DFT results

When an extra V atom in amorphous Ti47N33O20 (relaxed from the largest voids, mean over sites) is calculated with PBEsol on r2SCAN geometries (remark: the same calculation in r2SCAN missed its lab check; a learned potential made the glass; an estimate, as the glass settled further at some sites; single hops understate the barrier to diffusion), the solution energy at the easiest hop's saddle (against bulk V) is 1.31 eV. We ran RPBE on r2SCAN geometries on an Rh atom inserted into amorphous W39Si23N38 (relaxed from the largest voids, mean over sites) (remark: the same calculation in r2SCAN missed its lab check; a learned potential made the glass; an estimate, as the glass settled further at some sites; the glass settled further at some sites; single hops understate the barrier to diffusion) and found that its solution energy at the easiest hop's saddle (against bulk Rh) is 1.41 eV. We ran RPBE on r2SCAN geometries on an Ti atom inserted into amorphous Ta50Si20N30 (relaxed from the largest voids, mean over sites) (remark: the same calculation in r2SCAN missed its lab check; a learned potential made the glass; an estimate, as the glass settled further at some sites; other atoms move most in some hops; single hops understate the barrier to diffusion) and found that its solution energy at the easiest hop's saddle (against bulk Ti) is 0.98 eV. We ran DFT-r2SCAN on an extra Ge atom in amorphous Ru80P20 (relaxed from the largest voids, mean over sites) (remark: not checked against measurements; a learned potential made the glass; other atoms move most in some hops) and found that its solution energy at the easiest hop's saddle (against bulk Ge) is 1.36 eV. We ran DFT-r2SCAN on an Au atom inserted into amorphous Ti37Al27C36 (relaxed from the largest voids, mean over sites) (remark: this method missed its lab check; a learned potential made the glass; an estimate, as the glass settled further at some sites; single hops understate the barrier to diffusion) and found that its solution energy at the easiest hop's saddle (against bulk Au) is 0.60 eV. We ran DFT-r2SCAN on an extra Ge atom in amorphous MoN (relaxed from the largest voids, mean over sites) (remark: this method missed its lab check; a learned potential made the glass; an estimate, as the glass settled further at some sites; single hops understate the barrier to diffusion) and found that its solution energy at the easiest hop's saddle (against bulk Ge) is 2.78 eV. We ran DFT-r2SCAN on an extra Ag atom in amorphous TaB2 (relaxed from the largest voids, mean over sites) (remark: this method missed its lab check; a learned potential made the glass; other atoms move most in some hops; an estimate, as the glass settled further at some sites; single hops understate the barrier to diffusion) and found that its solution energy at the easiest hop's saddle (against bulk Ag) is 5.27 eV. When an Zr atom inserted into amorphous Ru50Zr50 (relaxed from the largest voids, mean over sites) is calculated with DFT-r2SCAN (remark: not checked against measurements; a learned potential made the glass; other atoms move most in some hops), the solution energy at the easiest hop's saddle (against bulk Zr) is 1.21 eV. We ran DFT-r2SCAN on an extra In atom in amorphous Ru50Ti50 (relaxed from the largest voids, mean over sites) (remark: not checked against measurements; a learned potential made the glass; some hops end in hardly any well) and found that its solution energy at the easiest hop's saddle (against bulk In) is 1.28 eV. When an Bi atom inserted into amorphous Ta4N5 (relaxed from the largest voids, mean over sites) is calculated with RPBE on r2SCAN geometries (remark: the same calculation in r2SCAN missed its lab check; a learned potential made the glass; an estimate, as the glass settled further at some sites; single hops understate the barrier to diffusion), the solution energy at the easiest hop's saddle (against bulk Bi) is 5.37 eV. We ran PBEsol on r2SCAN geometries on an extra Au atom in amorphous TiN (relaxed from the largest voids, mean over sites) (remark: the same calculation in r2SCAN missed its lab check; a learned potential made the glass; other atoms move most in some hops; some hops don't start from their lowest state; an estimate, as the glass settled further at some sites; the glass settled further at some sites; single hops understate the barrier to diffusion) and found that its solution energy at the easiest hop's saddle (against bulk Au) is 3.92 eV. We ran PBEsol on r2SCAN geometries on an Nb atom inserted into amorphous Ta50Si20N30 (relaxed from the largest voids, mean over sites) (remark: the same calculation in r2SCAN missed its lab check; a learned potential made the glass; an estimate, as the glass settled further at some sites; single hops understate the barrier to diffusion) and found that its solution energy at the easiest hop's saddle (against bulk Nb) is 1.69 eV.